PBEsol predicts that iron(II) selenate in Pmn2$_1$ (remark: not the ground state) has a highest spin moment of any atom of 3.468 μ_B.
WC predicts that the (100) face of Ga$_3$V in I4/mmm (7.4 Å thin film) has a mean density of states in a window of roughly ±0.2 eV centred on E$_F$ of 0.773 states/eV per atom.
HSE06 gives the (100) face of ordered In$_{0.6}$Al$_{0.4}$P$_{0.4}$As$_{0.6}$ in Imm2 (8.2 Å thin film) a valence band maximum below the vacuum level of 5.58 eV.
r²SCAN gives Cd substituting for Ag in SrPd4Ag in F-43m (12.5% Cd) a mean density of states in a window of roughly ±0.4 eV centred on E$_F$ of 0.584 states/eV per atom.
HSE06 predicts that Pb substituting for Ti (next to 4 Nb and 8 Si) in Ti2NbVSi4 in Pmmm (25% Pb) has a mean density of states in a window of roughly ±0.4 eV centred on E$_F$ of 0.369 states/eV per atom.
PBEsol+DMFT gives Pb$_3$SnMn$_2$ in Fmm2 a max. long-lived d moment (PM state) of 3.103 μ_B and a highest instantaneous on-site magnetic moment of the d electrons of 3.348 μ_B.
OFR2 gives Ir substituting for Cd in stannite Cu2CdSiTe4 in I-42m (1 in 4) (remark: doubtful: a missing or small moment may come from starting with too little spin, or none) a calculated gap between the highest occupied and lowest unoccupied levels of 0.000 eV.
LDA gives a (100) film of NiSr$_2$O$_3$Cl (thickness ≈ 8 Å, V substituted for the outermost Ni) a highest spin moment of any atom of 1.399 μ_B.
LDA gives neutral antisite Ag on the Y sublattice (Ag$_\text{Y}$) (site 2 of 2) in Ga$_{12}$AgY$_3$ in P4/mmm (32-atom simulation cell, with respect to the elemental phases) (remark: doubtful: it includes the strain energy of another functional's geometry) a formation energy of 3.12 eV.
HSE06 gives LaCoIn5 in P4/mmm a mean density of states in a window of roughly ±0.4 eV centred on E$_F$ of 0.342 states/eV per atom.
r2SCAN+rVV10+SOC predicts that Zn substituting for Ga (site 2 of 2) in Ga3AlAs2Sb2 in C2 (1 in 12) (remark: doubtful: it includes the strain energy of another functional's geometry) has an energy of substitution of 0.57 eV.
r²SCAN predicts that Zn$_2$Cu$_2$Au$_2$Pd in C2/m has a mean density of states in a window of roughly ±0.4 eV centred on E$_F$ of 0.290 states/eV per atom.